First-principles data

According to MACE-MPA-0 (machine-learned potential), SnPb₂SSe₂ (space group P3̄m1) has a ΔHf of -0.52 eV atom⁻¹. According to PET-OMAD-S (machine-learned potential), Y₃GaSe₂ (space group Immm) has a ΔHf of -1.49 eV atom⁻¹. At the PBEsol+D3 level, MgZnSe2 (space group R3m) (remark: doubtful: it includes the strain energy of another functional's geometry) shows a ΔHf of -0.91 eV atom⁻¹. At the HSE06 hybrid DFT level, LuMnNO (space group P4/mmm) (remark: not the ground state) shows a ΔHf of -1.91 eV atom⁻¹. According to r2SCAN meta-GGA, Cd₃Se₂Te (space group Pmm2) has a ΔHf of -0.69 eV atom⁻¹. At the HSE06 hybrid DFT level, Ga2AlBSb4 (space group P-42m) shows a ΔHf of -0.01 eV atom⁻¹. At the AM05 level, CdZn₃Se₄ (space group Amm2) shows a ΔHf of -0.59 eV atom⁻¹. At the PET-OMat-S (machine-learned potential) level, ZnAgSb (space group P4/nmm) shows a ΔHf of 0.07 eV atom⁻¹. According to r2SCAN meta-GGA, GaB₂NSb₂ (space group P3m1) has a ΔHf of 0.15 eV atom⁻¹. According to DFT (PBEsol), Hg₂B (space group P3̄m1) has a ΔHf of 0.38 eV atom⁻¹. According to MACE-MPA-0 (machine-learned potential), MnPSe (space group Pmn21) (remark: doubtful: it relaxed to a cell whose proportions differ from the given one's by over 8%) has a ΔHf of -0.33 eV atom⁻¹. According to PET-MAD-S 1.6 (machine-learned potential), In₃GaTeS₃ (space group Pm) has a ΔHf of -0.58 eV atom⁻¹. At the N12 level, PbSn₄SeTe₄ (space group I4mm) shows a ΔHf of -0.28 eV atom⁻¹. According to MS0, CaGe₂Si₂ (space group P6₃/mmc) (remark: doubtful: it includes the strain energy of another functional's geometry) has a ΔHf of 0.04 eV atom⁻¹. At the PET-MAD-S 1.6 (machine-learned potential) level, CaWF₆ (space group Fm3̄m) shows a ΔHf of -3.11 eV atom⁻¹. At the r2SCAN meta-GGA level, InAl₂Ga₄P₄Sb₃ (space group Cm) shows a ΔHf of -0.37 eV atom⁻¹. According to r2SCAN meta-GGA, Sc3Zn4Si2 (space group P-62m) has a ΔHf of -0.61 eV atom⁻¹. According to BLYP, Pt₃Se₂ (space group R32) (remark: doubtful: it includes the strain energy of another functional's geometry) has a ΔHf of 0.00 eV atom⁻¹. According to SCAN, La₂CdCuSi₂ (space group P6̄m2) has a ΔHf of -0.59 eV atom⁻¹. According to vdW-DF-cx, Nb₃Mo₄Cu (space group I4/mmm) (remark: doubtful: it includes the strain energy of another functional's geometry) has a ΔHf of 0.13 eV atom⁻¹. According to WC, HfTiCu (space group I4mm) has a ΔHf of -0.12 eV atom⁻¹. At the PET-OMAD-S (machine-learned potential) level, Ca7MgSi4 (space group P-43m) shows a ΔHf of -0.42 eV atom⁻¹. At the PET-OMat-S (machine-learned potential) level, Ga₃PAsSb (space group Imm2) shows a ΔHf of -0.25 eV atom⁻¹. At the mBEEF level, NaAgZnSnS4 (space group I-4) shows a ΔHf of -0.69 eV atom⁻¹. According to HSE06 hybrid DFT, BeZn3S4 (space group R3m) (remark: doubtful: it includes the strain energy of another functional's geometry) has a ΔHf of -0.96 eV atom⁻¹. According to PET-OMat-S (machine-learned potential), W2AlRh (space group Pmm2) has a ΔHf of -0.07 eV atom⁻¹. According to HSE06 hybrid DFT, RbTlI₂O₆ (space group Pm) has a ΔHf of -0.67 eV atom⁻¹. At the r²SCAN+rVV10 level, NaSnAs (space group P6₃mc) shows a ΔHf of -0.42 eV atom⁻¹. According to MACE-MPA-0 (machine-learned potential), ZnLaSn (space group P4/nmm) has a ΔHf of -0.60 eV atom⁻¹. At the PET-OMAD-S (machine-learned potential) level, Cu₂In (space group R3m) shows a ΔHf of 0.20 eV atom⁻¹. In experiments on Cu2In (η, P63/mmc), the formation enthalpy is -24 kJ/mol. According to r²SCAN+D3(BJ)-ATM+SOC, Au₆MgAl (space group Fm3̄m) has a ΔHf of -0.30 eV atom⁻¹. At the LAK level, MgTaNi2 (space group P4/mmm) shows a ΔHf of -0.12 eV atom⁻¹.